interstitial fluorine impurity just beneath the (100) face of molybdenum, weakest-bound F at 10.1 atoms/nm² (8/cell), most stable site at 2.15–4.3 Å depth, others still adsorbed
functional: BEEF-vdW on rescaled rev-vdW-DF2 geometries
remark: the same calculation in rev-vdW-DF2 missed its lab check on pure metals
ΔE relative to on-surface F: 5.57 eV

clean cubic TaN(100) in a distorted geometry, N atom (bonded to H and 2 C, and to Ta of the surface) of intact adsorbed pyrrole, θ = 0.65 nm⁻²
functional: r²SCAN ΔSCF on r²SCAN+rVV10 geometries
remark: its lab check passed, but had no case like this; the thin slab distorts; the surface is metastable, as it has a lower form; the slab is probably too thin, so it may be 0.4 eV off
N 1s binding energy (referenced to the Fermi level, calibrated to one measured line): 400.01 eV
N 1s core-level shift with respect to the substrate line: 1.59 eV
initial-state N 1s chemical shift referenced to the substrate signal: 0.23 eV
core-hole screening contribution to the N 1s BE shift relative to the substrate signal: 1.36 eV

cubic HfC [Fm-3m, #225], substitutional Ni on the Hf site
functional: PBEsol on r²SCAN geometries
remark: not checked against measurements
Ni impurity formation energy, referenced to bulk Ni and bulk Hf: 6.00 eV

cubic TaC, diffusion of C-site N via C vacancies, path: the lowest for long-range travel
functional: RPBE
remark: a rival form or path lies close; not checked against measurements
migration volume ΔVm = ∂Em/∂P: 6.5 Å³
dE_m/dε for in-plane biaxial strain, (001) plane (ε > 0 in tension, min. over orientations): -282 meV/%
strain derivative of the migration barrier for biaxial strain in the (001) plane (tensile positive), maximum over orientations: -149 meV/%
minimum strain derivative of the migration barrier over orientations, uniaxial stress along [100] (tensile strain positive): -137 meV/%
upper limit over orientations of the slope of hopping barrier versus tensile strain, uniaxial loading along [100]: -24 meV/%

alpha-As2Se3, substitutional Sc on the As site, occupying 4e with 3 Se neighbours at an average 2.42 Å
functional: r²SCAN+rVV10 with HSE06 band edges
remark: less sure for a partly filled d or f shell
acceptor ionization energy (0/−): 1.71 eV
(0/−) CTL below the CBM: 0.28 eV

hydroxylated wurtzite ZnO(0001), with 5.6 bridging OH per nm², reaction O-H* + O-ZnCl* → (O)2Zn* + HCl (later ligand exchange; following O-H* + ZnCl2 → O-ZnCl* + HCl; the grafted Zn is bonded to one O and one OH of the surface), 1.08 nm² cell
functional: r²SCAN+rVV10
remark: the polar slab has an unscreened field
ZPE change from reactants to separated products: -0.14 eV

amorphous Ga-Zn oxide (Ga:Zn = 2:1), O atom (neighbours Ga at 1.84 Å (which has 4 O), Ga at 1.89 Å (3 O), Zn at 2.05 Å (4 O); 2.44 Å from the defect) at an O vacancy (charge 0; the missing O was bonded to 2 Ga and 1 Zn; nearest metals Ga at 1.4 Å, Ga at 1.7 Å, Zn at 2.1 Å, Ga at 3.5 Å and Ga at 3.8 Å), 1 eV broadening, energy scale calibrated to ZnO's measured peak
functional: r²SCAN with a full core hole
remark: such values missed their lab check; a learned potential made the glass
onset energy of the oxygen K-edge NEXAFS spectrum at the 0.25 Mb level: 532.05 eV
center of mass of the O K-edge XAS spectrum between 528 and 548 eV: 538.69 eV
1st peak energy in O K-XANES (of 3 peaks): 533.2 eV
energy of the 2nd of 3 peaks in the O K-edge XANES: 537.2 eV
O K-edge XAS peak energy E_peak (3rd of 3): 543.4 eV

AlHCl* → AlH* + Cl* on Al/Cu-terminated θ-CuAl2(101)
functional: harmonic transition-state theory on r²SCAN+rVV10//rev-vdW-DF2
remark: the same calculation in rev-vdW-DF2 missed its lab check on barriers
base-10 logarithm of the forward reaction rate constant in s⁻¹ at 200 °C: 9.1
base-10 logarithm of the forward reaction rate constant in s⁻¹ at 300 °C: 9.7
base-10 logarithm of the forward reaction rate constant in s⁻¹ at 400 °C: 10.1
log10 of the reverse rate constant in s⁻¹ at 300 °C, per site at unit coverages: 9.2

BaTiO3-based perovskite alloy with 1 Na on the Ba sublattice and 1 Ta on the Ti sublattice per 8 formula units, one SQS configuration, stress-free cell, SG Cm, axes ordered a ≤ b ≤ c (pseudocubic), single domain, 0 K, fixed strain
functional: PBEsol
remark: the same calculation in r2SCAN+rVV10 missed its lab check; the cell is polar, so this may be a frozen ferroelectric's response
static relative permittivity εr (lowest principal value): 41.6
intermediate principal static relative permittivity: 66.6
ε_static (largest eigenvalue): 70.2

monoclinic InAl7N8 [Cm, #8], Mn at an interstitial site, alloy with ordered site occupancies
functional: HSE06
remark: a lower state may be missing; less sure for a partly filled d or f shell; the host's gap may be too narrow; this method missed its lab check
(3+/2+) CTL above the VBM: 0.32 eV
(3+/2+) CTL below the CBM: 4.22 eV
(2+/0) CTL above the VBM: 3.52 eV
(2+/0) CTL below the CBM: 1.02 eV

amorphous oxide with a metal composition of In:Ga:Zn = 1:1:4, Ga atom (bonded to 4 O; 3.74 Å from the defect) at an O vacancy holding one H (charge -1; as H on metal; the missing O was bonded to 1 In and 2 Zn; nearest metals Zn at 1.6 Å, Zn at 1.8 Å, In at 1.8 Å, Zn at 2.8 Å and In at 2.9 Å)
functional: r²SCAN
remark: such values missed their lab check; a learned potential made the glass; metals trap two of the electrons, and in HSE06 such forms are almost never as stable as charge +1; the sign means little, as η is near 1
C_Q (e²qQ/h) of ⁷¹Ga: 12.9 MHz
quadrupolar asymmetry: 0.98

substitutional Ru_Al at the coincidence boundary between NiAl (110) and two graphene sheets, lowest-energy site, 1 solute per 1.04 nm² of interface area, 9:20 surface unit-cell matching, 30° relative rotation, graphene strains 0.8% and -1.2%
functional: r²SCAN+rVV10
remark: an idealized interface, with no sites tried inside the graphene
shortest Ru-Ni distance from the solute: 2.45 angstrom
shortest Ru-Al distance from the solute: 2.78 angstrom
atoms-in-molecules (AIM) charge of the Ru solute atom: -0.75 e
Hirshfeld spin moment of the Ru solute: 0.00 Bohr magnetons
V_Vor(Ru solute): 12.0 Å³

a parallel bilayer of MgBr2 on ZrSe2 in AbC BcA stacking, sites lettered from the bottom, anions in capitals, strained to a common lattice
functional: LDA
remark: not checked against measurements
energy difference ΔE from the AbC AbC configuration: 15.99 meV per unit cell
d_int (distance between the layers' facing atomic planes): 3.131 angstrom
electrostatic potential difference (vacuum above minus vacuum below): 91.9 mV
interlayer shear mode (SM) frequency for rigid layers: 11.8 cm⁻¹
rigid-layer compressional mode frequency: 31.5 cm⁻¹

the reactant complex of the gas-phase ligand exchange PtF6 + Al(CH3)2Cl → PtClF5 + Al(CH3)2F, triplet
functional: PW6B95-D3(BJ)//ωB97X-D3(BJ)
remark: not checked against measurements; strong spin-orbit coupling is left out
relative enthalpy at 298 K (vs. separated reactants): -340.8 kJ mol⁻¹

Hf0.5Zr0.5O2 in the antipolar Pbca structure, dual-substituted on the cation sublattice with 12.5% Y and 6.25% W, stress-free, Hf13Zr13Y4W2O64 SQS supercell, one configuration
functional: r²SCAN+rVV10
remark: not checked against measurements
E − E_Pca2_1: -7.3 meV per formula unit

β-Si3N4(0001) (NH2: 6.0 nm⁻², NH: 6.0 nm⁻²), band of the scissor of NH2 bonded to Hf and Si (mixed with the scissor of NH2 bonded to Hf; 3 modes per cell) at the reacting site after the step N-HfCl2(NH2)* + NH3 → N-HfCl(NH2)2* + HCl (earlier: HfCl4 binds at N-H and loses Cl as HCl, then NH3 replaces the grafted group's Cl with NH2, releasing HCl), 1.5 nm² per periodic cell
functional: r²SCAN+rVV10
remark: such values missed their lab check in r2SCAN+rVV10; the product may have lower forms
lowest harmonic frequency in the band: 1563 cm⁻¹
harmonic vibrational frequency of the band's highest mode: 1594 cm⁻¹
harmonic frequency (E ⊥ surface): 1568 cm⁻¹
ω_harm (E ∥ surface): 1575 cm⁻¹

gaseous SePhCl, name: chloro(phenyl)selenium
functional: ωB97M-V//ωB97X-D3(BJ)
ΔE_relax (cation, neutral geometry → cation geometry): -0.47 eV
ΔE for anion relaxation from the neutral equilibrium structure: -1.19 eV

trigonal Pt2Al3 [P-3m1, #164], freestanding 0.52 nm (0001) film, atomic layers: 5, termination: Al on Pt (both faces), unrelaxed first interlayer spacing: 0.97 Å, temperature: 300 K, current direction: [1-100]
functional: PBEsol + non-self-consistent spin-orbit coupling on rescaled r²SCAN geometries
remark: not checked against measurements
ballistic Landauer conductance per unit width at μ − EF = -0.2 eV: 4.06 G₀/nm
ballistic Landauer conductance per unit width at μ − EF = -0.1 eV: 4.97 G₀/nm
ballistic Landauer conductance per unit width at μ − EF = +0.1 eV: 3.25 G₀/nm
ballistic Landauer conductance per unit width at μ − EF = +0.2 eV: 2.64 G₀/nm

hydroxylated α-Al2O3(1-102) surface with 4.1 terminal and 4.1 bridging OH groups per nm², C atom (bonded to 3 H and C) of intact adsorbed EtOH, θ = 0.82 nm⁻²
functional: r²SCAN on r²SCAN+rVV10 geometries
ground-state Bader charge of C: 0.00 e
net Bader charge of the core-ionized carbon atom, core-hole charge included: -1.11 e
Bader electron gain ΔN of the adsorbate in response to core ionization (overestimates the transferred charge): 0.09

a-SiO2 (4.1 OH/nm²), reaction O-H* + Si2Cl6 → O-SiCl3* + SiHCl3 (first ligand exchange; SiCl3 = trichlorosilyl), A_cell = 1.45 nm²
functional: transition-state theory on rev-vdW-DF2//r²SCAN+rVV10
remark: r2SCAN+rVV10 missed its lab check on barriers; a lower path may exist; one patch of a glass that a learned potential made
log10 of the reaction rate per free site (s⁻¹) from the gas phase at 1 Torr and 100 °C: -12.0
log10 of the reaction rate per free site (s⁻¹) from the gas phase at 1 Torr and 200 °C: -9.6
log10 of the reaction rate per free site (s⁻¹) from the gas phase at 1 Torr and 300 °C: -7.9
log10 of the reaction rate per free site (s⁻¹) from the gas phase at 1 Torr and 400 °C: -6.8
log10(k/s⁻¹) from the adsorbed state at 100 °C: -8.3
log10(k/s⁻¹) from the adsorbed state at 200 °C: -4.1

reaction Si2H6* → SiH3SiH2* + H* on Si-terminated CoSi2(111) precovered with 3.4 acac per nm², 1.49 nm² cell, acac: acetylacetonate
functional: optB88-vdW//rev-vdW-DF2
remark: the same calculation in rev-vdW-DF2 missed its lab check on clean surfaces' barriers; the layer has a lower arrangement that the search missed; the surface itself rearranges; the layer rearranges into a higher form than its reference, and a lower one may exist
activation energy (Ea) relative to the adsorbed reactant state: 1.58 eV
transition-state energy referenced to the vapor-phase reactant: 1.20 eV

Pt(111)/wz-Al0.67Sc0.33N(0001)/Pt(111) heterostructure under short-circuit conditions, 8 cation planes thick, ordered alloy with zigzag chains of the rarer cation, fcc Pt strained to fit the film, abrupt single-domain model, polarized from bottom to top, with one added H atom in the layer of cation plane 5 from the bottom, one per 55 Å², neutral cell, planes counted from the interface that the polarization points away from
functional: r²SCAN+rVV10
remark: not checked against measurements
Bader charge averaged over the cations in cation plane 7: 2.22 e
Bader charge averaged over the cations in cation plane 8: 2.18 e

cubic BaZrO3 [Pm-3m, #221], decohesion between adjacent (110) planes, cubic perovskite, stepped cleavage in a 5.95 × 8.41 Å surface cell
functional: HSE06 on r²SCAN geometries
remark: not checked against measurements
relaxed cleavage energy (sum over both faces, most stable structure found in r2SCAN): 2.48 J/m2

Ir(111), with a quarter layer of O in fcc hollows (2×2), band of the C-H stretch of CH bonded to two C and Ir (the lower in wavenumber of 2 such; one mode per cell) at the reacting site after the step RuCp2 → Ru(C5H5)* + C5H5*, 1.0 nm² per periodic cell
functional: PBEsol
remark: not checked against measurements; the product may have lower forms
integrated IR absorption intensity per cell, polarised along the surface normal: 0.1 km/mol

interstitial oxygen close to the interface of o-Hf0.5Zr0.5O2(100) with amorphous SiO2, 1.2 Å into the amorphous SiO2 from interface 1, bonded to 1 O + 1 Si at charge +2, bonded to 1 Hf + 1 Si at charge -2, Fermi level at the VBM of orthorhombic Hf0.5Zr0.5O2, against O2 molecules
functional: r²SCAN
remark: one site in one model; includes a wider rearrangement of the stack; the defect moves or rebonds away from this site; its depth differs with its charge; not checked against measurements
ΔEf, charge state +1: -0.09 eV

SiBrN(CH3)2(ads) → SiN(CH3)2(ads) + Br(ads) on tetragonal MoSi2(110) (Mo/Si termination)
functional: optB88-vdW//rev-vdW-DF2
remark: not checked against measurements
energy change of the surface reaction, each species adsorbed on its own: -0.18 eV

(In, Nb) co-doped BaTiO3 perovskite (1 In and 1 Nb on Ti sites per 8 f.u.), single-domain Cm phase, lowest-energy configuration sampled, clamped at its stress-free lattice, 0 K, pseudocubic axes ordered a ≤ b ≤ c
functional: LDA
remark: the same calculation in r2SCAN+rVV10 missed its lab check; the cell is polar, so this may be a frozen ferroelectric's response
static relative permittivity εr (lowest principal value): 33.4
intermediate principal static relative permittivity: 82.5
ε_static (largest eigenvalue): 98.1

Ge dangling bond (backed by two Si and one Ge) with N in place of the Ge near the interface of SiO2 on relaxed Si0.5Ge0.5(001), 0.5 Å from interface 2 on the Si0.5Ge0.5 side
functional: HSE06
remark: one site in one model; this method missed its lab check
isotropic part of the 73Ge hyperfine tensor at the atom with the largest spin, charge state -1: -209.7 MHz

a-InZnO (In:Zn = 2:1), O atom (bonded to 2 In and 1 Zn at 2.02 to 2.34 Å), sample 6, generated by quenching, no defect introduced
functional: r²SCAN with semicore states
remark: such values missed their lab check; a learned potential made the glass
¹⁷O QCC (C_Q): -5.16 MHz

amorphous In-Ga-Zn oxide (In:Ga:Zn = 1:3:6), nearest metal to an H on metal at an O vacancy holding one H (charge -1; with two electrons trapped on metals)
functional: LAK on r²SCAN geometries
remark: such values missed their lab check; a learned potential made the glass; most sites may ionize in a larger cell; most sites are probably less stable than at charge +1
average magnitude of C_Q(⁷¹Ga) over 11 such Ga sites: 21.0 MHz
smallest absolute ⁷¹Ga NQCC (C_Q) across 11 sites where that atom is Ga: 10.7 MHz
maximum absolute ⁷¹Ga quadrupolar coupling constant C_Q among 11 sites where that atom is Ga: 29.2 MHz
1σ spread in the absolute ⁷¹Ga quadrupole coupling constant C_Q across 11 sites where the atom is Ga: 6.3 MHz

hexagonal GeO2, vacancy-Al pair (Va_O–Al_Ge), lowest formation energy configuration for each q
functional: HSE06
remark: the supercell may bias an open shell's anisotropy; it may have changed its form; not checked against measurements
Fermi level above EV at which the stable charge state changes between +1 and 0, with +2% biaxial strain in the (001) plane: 3.233 eV

baddeleyite-type HfO2, vacancy-Ti pair (Va_O–Ti_Hf), lowest formation energy configuration for each q
functional: HSE06
remark: the supercell may bias an open shell's anisotropy; not checked against measurements
formation energy sensitivity to equibiaxial tensile strain in the (001) plane for the defect with charge 0, ∂E_form/∂ε: 47 meV/%
formation energy change per unit tensile strain under [100] uniaxial stress, defect charge 0: 7 meV/%